Calculated properties

Formula	Space group	Case	Functional	Remark	Result
indium(III) phosphide	F-43m, No. 216	P-site In in the core of the 90° P-core Shockley partial, Burgers vector 1/6⟨112⟩, line along ⟨110⟩, glide plane (111), core structure: glide set, with the double-period reconstruction, one defect per 16.7 Å of line	DFT (r2SCAN)	this method missed its lab check in Si	dislocation binding energy with the Fermi level at the middle of the band gap, positive if attractive, defect charge +1 in the bulk and 0 at the dislocation core 2.05 eV; binding energy to the dislocation in charge state 0 (positive = attractive) 2.03 eV; binding energy to the dislocation in charge state -1 (positive = attractive) 2.12 eV; binding energy to the dislocation in charge state -2 (positive = attractive) 2.31 eV
gas-phase dissociation Mg(iPr)2 → Mg(iPr) + iPr	-	-	PBE0-D3(BJ)//ωB97X-D3(BJ)	not checked against measurements	bond strength (BDE, 0 K) 1.85 eV
a-InGaZnO (In:Ga:Zn = 4:1:1)	-	H atom (neighbours In at 1.95 Å (which has 5 O), In at 2.03 Å (5 O); nearest O at 2.72 and 2.76 Å) at an O vacancy holding two H (charge +2; as one H on metal and a hydroxyl; the missing O was bonded to 4 In; nearest metals In at 2.1 Å, In at 2.3 Å, In at 2.5 Å, In at 2.6 Å and Ga at 3.3 Å)	LAK on r²SCAN geometries	such values missed their lab check, which had only other elements; a learned potential made the glass	²H C_Q -0.027 MHz; EFG asymmetry parameter η 0.62
(-111)-oriented monoclinic ZrO2 after surface hydroxylation (4.5 × 10¹⁴ OH/cm² in bridging sites)	-	surface Zr atom (bonded to 6 O, and to N of the adsorbate; 1.5 Å below the adsorbate-free surface's top heavy atom) beside intact adsorbed trisilylamine, coverage 0.75 per nm²	HSE06 ΔSCF on r²SCAN+rVV10 geometries	its lab check passed, but had no case like this; its calibration, in a metal, may not carry over; less sure for a transition metal in a compound	Zr 3d5/2 BE (vs. E_vac of the adsorbate-free surface, one-point calibration to experiment) 186.11 eV
P_Si–H complex near the Si(001)/HfO2 interface	-	0.4 Å into the Si from interface 1, the upper (001) face of Si against HfO2	hybrid DFT (HSE06)	one site in one model; includes a wider rearrangement of the stack; not checked against measurements	passivation energy E_pass vs. molecular H2 (EF = Ev + Eg/2 of Si, exothermic if negative) 0.48 eV
adsorbed AlCl3 on RhAl(110) (mixed Al/Rh termination, Al precoverage 15.8 nm⁻²)	-	1.01 nm² cell	r²SCAN+rVV10//rev-vdW-DF2	the same calculation in rev-vdW-DF2 missed its lab check on clean surfaces; the surface itself rearranges	adsorption energy, with more negative values meaning stronger binding -1.79 eV
hydrogen-free diamond(100) (2×1) symmetric-dimer surface	-	surface C atom (bonded to 3 C, and to Cl of the adsorbate; 0.1 Å above the adsorbate-free surface's top heavy atom) beside reacted SiCl4 (split into Cl3Si (on C) and Cl (on C)), coverage 0.99 per nm²	HSE06 ΔSCF on r²SCAN+rVV10 geometries	its lab check passed, but had no case like this; other products may be lower	C 1s BE (vs. E_vac of the adsorbate-free surface, one-point calibration to experiment) 292.09 eV; ΔBE(C 1s) vs. the substrate peak 1.09 eV
formation of Al(CH3CH)(C2H5)2 and OH from Al(C2H5)3 and a free O atom via gas-phase abstraction	-	-	CCSD(T)//ωB97X-D3(BJ)	-	enthalpy of reaction at 298 K -38.9 kJ mol⁻¹
elementary step Ru(CO)5* → Ru(CO)4* + CO* on Ru(0001) at an H precoverage of 7.5 nm⁻²	-	1.59 nm² cell	optB88-vdW//rev-vdW-DF2	the same calculation in rev-vdW-DF2 missed its lab check on clean surfaces' barriers	transition-state energy referenced to the vapor-phase reactant -3.94 eV; transition-state energy relative to that on the clean surface, both referenced to the gas phase 0.37 eV
(0001) surface of β-Si3N4 covered with NH2 (6.0 nm⁻²) and NH (6.0 nm⁻²)	-	reaction Ta-N-H* + Ti(NMe2)4 → Ta-N-Ti(NMe2)3* + HNMe2 (next cycle's ligand exchange; following N-H* + TaCl5 → N-TaCl4* + HCl and then N-TaCl4* + NH3 → N-TaCl3(NH2)* + HCl and then N-TaCl3(NH2)* + NH3 → N-TaCl2(NH2)2* + HCl and then N-TaCl2(NH2)2* + NH3 → N-TaCl(NH2)3* + HCl and then N-TaCl(NH2)3* + NH3 → N-Ta(NH2)4* + HCl; the grafted Ta is bonded to one NH of the surface), 1.50 nm² cell	r²SCAN+rVV10	other bonds change too	saddle-point distance R(H···N) of the bond formed in the reaction 1.30 Å; saddle-point distance R(Ti···N) of the bond formed in the reaction 2.19 Å; TS bond length of the scissile N-H bond 1.30 Å; TS bond length of the scissile Ti-N bond 2.20 Å; TS imaginary frequency (lower bound) 1282 cm⁻¹
dangling bond on a Ga atom back-bonded to two Sb and one O, near the interface between Al2O3 and GaSb(001) terminated by Ga	-	0.0 Å into the GaSb from interface 1, the upper cation-terminated (001) face of GaSb against Al2O3, Fermi level at the VBM of GaSb, against H2 molecules	HISS	one site in one model; not checked against measurements	formation energy starting from the H-saturated site, charge state q = +1 0.12 eV; formation energy starting from the H-saturated site, charge state q = 0 0.77 eV; formation energy starting from the H-saturated site, charge state q = -1 1.24 eV
the hcp Ru(0001) / 4 atomic planes of hcp Ti(0001) / CsCl-type RuAl(110) junction	-	listed from the bottom up, matched at 12:10:6 surface cells, strained by up to 3.7%, each crystal's close-packed rows turned from the last one's by 27° then 21°	LAK + Landauer transport	the same calculation in r2SCAN missed its lab check on sharp joins of pure metals; an idealized interface	Sharvin-corrected specific resistance 3.15 fΩ m²; mean probability of electron backscattering into the lower Ru for incidence from that side 84.5 %; R̄ for electrons incident from the upper RuAl 80.6 %; ballistic Landauer conductance per unit area 0.2622 ×10¹⁵ S/m²
Zn-Ge codoped zincblende AlN with 25% and 25% of the cations replaced, respectively	-	stress-free, one quasi-random Al24Zn12Ge12N48 cell	DFT-PBEsol	not checked against measurements	lattice constant a 4.440 Å
zinc-blende SiGe	-	niobium on the silicon site, an ordered alloy, charge -1, spin 1, about Td symmetry, nucleus: Si with 4 Ge at 2.38 to 2.40 Å, 3.96 Å from the atom with the most spin, mean of 12 alike	hybrid DFT (HSE06)	the isotropic part lacks core polarization	A_iso(²⁹Si) -20.9 MHz; b(²⁹Si) (A∥ = a + 2b) -0.71 MHz
alpha-quartz silicon dioxide	P3_221, No. 154	sulfur on the oxygen site next to tin on the silicon site, charge +1, spin 1/2, about C1 symmetry, nucleus: Sn with 3 O at 1.88 to 1.91 Å and 1 S at 2.45 Å, part of the defect, 2.45 Å from the atom with the most spin	PBEsol on HSE06 geometries	the isotropic part lacks core polarization	a_iso(¹¹⁹Sn) 181 MHz; A_dip(¹¹⁹Sn) (A∥ = A_iso + 2A_dip) 7.96 MHz
tetragonal strontium titanium oxide	I4/mcm, No. 140	tungsten on the titanium site, charge +1, spin 1/2, about C1 symmetry, nucleus: O with 1 W at 1.94 Å, 1 Ti at 2.01 Å and 2 Sr at 2.72 to 2.74 Å, 1.94 Å from the atom with the most spin	r²SCAN on HSE06 geometries	some of the distortion may be the host's own; in a test radical the isotropic part was over 25% off the all-electron value	isotropic hyperfine parameter a for ¹⁷O -0.01 MHz; ¹⁷O dipolar hyperfine coupling T (A∥ = a_iso + 2T) -2.46 MHz